Simulation summary

We ran HSE06 hybrid DFT on Sr2MgGa2As4 (strontium magnesium gallium arsenide) (No. 12) (remark: doubtful: it includes the strain energy of another functional's geometry) and found that its energy of formation is -0.8 eV per atom.
When Au2GeSe3 (No. 9) is calculated with PET-MAD-S 1.6 (machine-learned potential), the energy of formation is -0.1 eV per atom.
We ran r2SCAN-L on ordered Sn0.375Ge0.625Se (No. 8) (remark: doubtful: it includes the strain energy of another functional's geometry) and found that its energy of formation is -0.2 eV per atom.
We ran HSE06 hybrid DFT on PtCd15 (P-6m2) and found that its energy of formation is -0.1 eV per atom.